At the DD-RSH-CAM level, Ga on Dy's site in Dy2O3 in Ia-3 (site 8a at 0 0 0) (remark: 4f levels left out) shows a charge-state transition level (2+/0) referenced to the VBM of 2.06 eV, a charge-state transition level (2+/0) under the CBM of 4.85 eV, a charge-state transition level (0/2-) referenced to the VBM of 5.55 eV and a charge-state transition level (0/2-) under the CBM of 1.36 eV.

According to hybrid DFT (HSE06), the (011) surface of Ho2Cu(SO4)2(TeO3)2 in P-1 (ending in half a plane of O over half a plane of S2O2, O, half a plane of O and Ho, from the bulk band edges) (remark: 4f levels left out) has an electron affinity χ of 5.89 eV.

At the r2SCAN with HSE06 band edges level, a S_O center in cerussite (PbCO3) in No. 62 (4c position, (x, y, z) = (0.1, 0.25, 0.59), growth chemical potentials minimizing the defect's E_form) (remark: further charges may be stable) shows a defect formation enthalpy with the Fermi energy at midgap of 0.82 eV.

At the r2SCAN+U level, the (001) surface of farringtonite-type Co3(PO4)2 in P21/c (ending in half a plane of Co over O) shows an energy of filled surface states above the top of the valence band of 0.16 eV, an energy of the lowest unoccupied surface state below the CBM of 0.93 eV and a mean of the two principal surface stresses (tension positive) of -1.1 N/m.